Within HSE06, a (100)-oriented Sn2Ru surface (I4/mcm) (6.4 Å film) is found to have a work function Φ of 3.92 eV. a (0001)-oriented Ga8Pd6Mg surface (R-3) (10.3 Å film) was studied in HSE06, where its work function Φ equals 4.41 eV. Within HSE06, a (100) surface slab of Cu4Mg2Ca (about 13 Å thick (on the ordered crystal's own axes)) is found to have a work function Φ of 3.85 eV. a (100)-oriented Co5Cr surface (C2/m) (7.3 Å film) was studied in PBEsol (remark: doubtful), where its work function Φ equals 4.73 eV. The (10-11) surface of Ti2Au2C (R-3m) (7.9 Å film) was studied in HISS, where its work function Φ equals 3.75 eV. Within MS-PBEl, the (11-20) surface of Y2TeS (R3m) (7.9 Å film) is found to have a work function Φ of 3.09 eV. A (10-11) film of Cr2Pd2C (about 7 Å thick (on the ordered crystal's own axes), with Mn for the outermost Cr) was studied in r2SCAN (remark: doubtful), where its work function Φ equals 4.27 eV. a (111)-oriented polonium surface (Pm-3m) (11.4 Å film) was studied in PBEsol (remark: doubtful), where its work function Φ equals 5.05 eV.